Calculated properties

* monoclinic WAlO4 (C2/m), (1 1 0) surface, thickness t = 9.7 Å: PBEsol surface energy 1.55 J/m²
* orthorhombic MgCuSnS4 (Imma), substitutional Zn on the Mg site (Zn_{Mg}), site fraction 1/4: HSE12 average DOS within approximately ±0.4 eV of the Fermi level 0.502 states/eV per atom
* tetragonal LaZnAs2 (P4/nmm): PBEsol (remark: without LO-TO splitting) highest phonon wavenumber at q = 0 (without LO–TO splitting) 202 1/cm
* orthorhombic ordered Ba0.5Ca0.5O (Pnma), substitutional Sc on the Ba site (Sc_{Ba}), site fraction 1/8: PBEsol substitution energy 0.90 eV
* monoclinic Sr2CaIn2As4 (C2/m), (0 1 0) surface, thickness t = 8.5 Å: r2SCAN surface energy 0.77 J/m²
* Zr6CoSi2 (P31m), neutral O interstitial, 27-atom cell, from the pure elements: OFR2 (remark: doubtful: it includes the strain energy of another functional's geometry) E_f -4.12 eV
* RhNi5In3Sn3 (Pmm2), neutral Sn vacancy (next to 3 In, 4 Ni and 2 Rh), 24-atom cell: HISS average DOS within approximately ±0.4 eV of the Fermi level 0.361 states/eV per atom
* LuCo3B2 (P6/mmm), neutral Co vacancy, 36-atom cell: EV93 average DOS within approximately ±0.4 eV of the Fermi level 0.562 states/eV per atom
* orthorhombic ZrSnS4 (Imma), (1 1 0) surface, thickness t = 7.7 Å: rSCAN ionization potential (IP) 6.49 eV
* trigonal SrYZn2Ga2 (P-3m1), neutral Ga antisite on the Zn site (Ga_{Zn}), 24-atom cell, μi = μi(pure element): PBEsol E_f -0.20 eV
* zircon-type lutetium vanadate (I4_1/amd): PBEsol formation energy -3.04 eV/atom
* Na2SnF6 (P42/mnm), neutral F interstitial, 36-atom cell: PBEsol total spin moment per cell 1 μ_B, highest spin magnetic moment among all atomic sites 0.477 μ_B
* MnGaSn, (001) slab, approximately 12 Å thick, with In on the outermost Sn sites: PBEsol mean NN distance 2.634 angstrom, distance between the outermost atomic planes 10.11 angstrom, dNN between a substituted site and the rest of the film 2.837 angstrom
* Bi2STeI2, substitutional Se on the I site (Se_{I}) (site 2 of 2) in a sheet, site fraction 1/12: SCAN (remark: doubtful) work function φ 6.39 eV
* CaMg5Cu2 (Immm), (010) surface, 8.2 Å film: HSE06 (remark: doubtful: it includes the strain energy of another functional's geometry) surface energy 0.76 J/m²
* PdPb2, (100) slab, approximately 14 Å thick: r²SCAN+SOC (remark: doubtful) average DOS within approximately ±0.2 eV of the Fermi level 0.523 states/eV per atom
* Sr4Mg4GaSiSn2 (Pm): r²SCAN+rVV10 computed E_gap 0.00 eV
* Hg2ZnTe3 (I-4m2): PET-MAD-S 1.6 (machine-learned potential) elastic constant C44 22.53 GPa, Poisson's ratio (Voigt–Reuss–Hill average) 0.335, longitudinal sound velocity vl (polycrystalline) 2.968 km s⁻¹, S-wave velocity of the polycrystalline material 1.478 km s⁻¹, Debye temperature (elastic) 153.9 K
* monoclinic V5Pd7 (C2/m): PET-MAD-S 1.6 (machine-learned potential) formation energy -0.21 eV/atom
* orthorhombic Ga5AlSb6 (Pmm2), substitutional In on the Ga site (In_{Ga}) (site 2 of 3), site fraction 1/10: LDA substitution energy 0.18 eV
* Ca3CoRhO6 (R-3c), neutral Co vacancy, 44-atom cell: SCAN+rVV10 average DOS within approximately ±0.4 eV of the Fermi level 0.395 states/eV per atom, electron spin polarization in an energy window around EF -72.13 %, total spin moment per cell 15 μ_B, highest spin magnetic moment among all atomic sites 2.918 μ_B
* MnP-type WP (Pnma), (010) surface, 4.8 Å film: r2SCAN surface energy 2.08 J/m²
* ScZnIn (P63mc), (11-20) surface, 8.9 Å film: HISS work function φ 4.48 eV
* tetragonal YNiBi (I-4m2), with +2% equibiaxial strain applied parallel to (001): PBEsol computed HOMO-LUMO gap 0.072 eV